First-principles data

With DFT (r2SCAN), we obtain for CaPdGe2 [Immm, No. 71] (remark: metallic, and in good metals electrons carry most of the heat) a bulk-to-shear modulus ratio of 2.39, a longitudinal wave speed cL of 4.68 km s⁻¹, a transverse wave speed cT of 2.43 km s⁻¹, a Debye-averaged speed of sound of 2.72 km s⁻¹, a Debye temperature (ΘD) of 299 K and a minimum lattice thermal conductivity of 0.73 W/mK.
Calculations on BaMg5Pd2 [Immm, No. 71] with DFT (r2SCAN) (remark: metallic, and in good metals electrons carry most of the heat) yield a bulk-to-shear modulus ratio of 2.21, a longitudinal wave speed cL of 4.05 km s⁻¹, a transverse wave speed cT of 2.15 km s⁻¹, a Debye-averaged speed of sound of 2.40 km s⁻¹, a Debye temperature (ΘD) of 248 K and a minimum lattice thermal conductivity of 0.56 W/mK.
Calculations on GdRuO3 [Pnma] with DFT (r2SCAN) yield a bulk-to-shear modulus ratio of 2.72, a longitudinal wave speed cL of 5.90 km s⁻¹, a transverse wave speed cT of 2.93 km s⁻¹, a Debye-averaged speed of sound of 3.29 km s⁻¹, a Debye temperature (ΘD) of 431 K and a minimum lattice thermal conductivity of 1.3 W/mK.
Calculations on Sr3Cu4Zn2 [C2/m, No. 12] with DFT (r2SCAN) (remark: metallic, and in good metals electrons carry most of the heat) yield a bulk-to-shear modulus ratio of 2.66, a longitudinal wave speed cL of 3.48 km s⁻¹, a transverse wave speed cT of 1.74 km s⁻¹, a Debye-averaged speed of sound of 1.96 km s⁻¹, a Debye temperature (ΘD) of 207 K and a minimum lattice thermal conductivity of 0.49 W/mK.